{"formula": "Mg2SnSiN4", "sg": "P222_1, No. 17", "case": "neutral missing Sn atom (v_Sn), 32-atom supercell", "xc": "r²SCAN+D3(BJ)", "net spin magnetization integrated over the cell [Bohr magnetons]": 4, "max. atomic spin moment m_s [Bohr magnetons]": 0.746}
{"formula": "CdGa4Bi4S", "sg": "R3m", "case": "(010) surface, 4.4 Å film", "xc": "HISS", "CBM depth below vacuum [eV]": 3.52}
{"formula": "Heusler VNi2Al", "case": "Al-site Hg (Hg_Al), site fraction 1/8", "xc": "r2SCAN", "substitution energy [eV]": 1.93}
{"formula": "Ti5NbC2N4", "sg": "P3m1, No. 156", "case": "neutral missing N atom (v_N) (site 4 of 4), 48-atom supercell, referenced to the pure elements", "xc": "PBEsol", "E_f [eV]": 2.84}
{"formula": "Heusler TaCo2Ga(110) surface", "case": "8.3-Å-thick slab", "xc": "LDA", "density of states within about 0.2 eV of the Fermi energy [states/eV per atom]": 0.903, "max. atomic spin moment m_s [Bohr magnetons]": 0.000}
{"formula": "Nb3MoCoNiCu2", "sg": "Pmm2", "xc": "r²SCAN+rVV10", "net magnetization [μB per atom]": 0.08}
{"formula": "SrLiAgO2", "sg": "P-4m2", "xc": "PBEsol", "ΔH_f [eV atom⁻¹]": -1.61}
{"formula": "Au3InSbBi(010) surface", "sg": "P2_1/m, No. 11", "case": "6.1-Å-thick slab", "xc": "r2SCAN", "vacuum work function [eV]": 4.47}
{"formula": "η-AuSn4(010) surface", "sg": "Ccce, No. 68", "case": "17.6-Å-thick slab", "xc": "SOGGA", "remark": "doubtful", "density of states within about 0.2 eV of the Fermi energy [states/eV per atom]": 0.511}
{"formula": "MgHf4In5(101) surface", "sg": "P4/mmm, No. 123", "case": "9.2-Å-thick slab", "xc": "PBEsol", "γ_surf [J m-2]": 1.46}
{"formula": "VFeMo6B8", "sg": "Cm", "xc": "BEEF-vdW", "density of states within about 0.4 eV of the Fermi energy [states/eV per atom]": 0.545, "spin polarization ratio near the Fermi energy [%]": -8.19, "max. atomic spin moment m_s [Bohr magnetons]": 1.799}
{"formula": "MnFe4Ni5", "sg": "P4/m, No. 83", "xc": "r2SCAN", "ΔH_f [eV atom⁻¹]": -0.11}
{"formula": "P2Se", "sg": "P2_1/m, No. 11", "xc": "r²SCAN+D3(BJ)", "cell length a [angstrom]": 5.252, "lattice parameter b [angstrom]": 3.384, "c-axis length [angstrom]": 7.445}
{"formula": "TaNi5", "sg": "F-43m, No. 216", "case": "Ni-site Fe (Fe_Ni) (16-fold site), site fraction 1/20", "xc": "r2SCAN", "density of states within about 0.4 eV of the Fermi energy [states/eV per atom]": 0.811, "spin polarization ratio near the Fermi energy [%]": -28.85, "net spin magnetization integrated over the cell [Bohr magnetons]": 6.171, "max. atomic spin moment m_s [Bohr magnetons]": 3.154}
{"formula": "Rb2TcBr2I4(001) surface", "sg": "C2/m, No. 12", "case": "12.6-Å-thick slab", "xc": "HSE06", "remark": "doubtful: it includes the strain energy of another functional's geometry", "γ_surf [J m-2]": 0.05}
{"formula": "Ba3FeSn2O9", "sg": "P-3m1, No. 164", "xc": "MACE-MPA-0 (machine-learned potential)", "elastic constant C44 [GPa]": 62.52, "max. Γ phonon freq. (computed cell) [cm⁻¹]": 645.1, "VRH Poisson's ratio": 0.271, "longitudinal sound speed in the polycrystalline material [km s⁻¹]": 5.625, "transverse acoustic velocity v_T in polycrystalline form [km s⁻¹]": 3.151, "Debye temperature Θ_D from the average sound velocity [K]": 430.5}